First-principles data

* cubic ordered Cd₀.₂₅Zn₀.₇₅Se [P4̄3m, #215], (100) face, top layer a half-occupied layer of Zn, then 2 Se: r²SCAN mean of the two principal surface stresses (tension positive) -0.2 N/m
* Ca2RuO4 [P21/c], (100) surface, ending in O over Ca: r²SCAN mean of the two principal surface stresses (tension positive) 0.7 N/m
* rhombohedral BeB₁₂C₂ [R3̄m, #166], (0001) face, top layer 3 B, then C: r²SCAN mean of the two principal surface stresses (tension positive) 2.6 N/m
* monoclinic BiInS (bismuth indium sulfide) [C2/m, #12], (401̄) face, top layer Bi, then InS: r2SCAN+rVV10 mean of the two principal surface stresses (tension positive) 0.4 N/m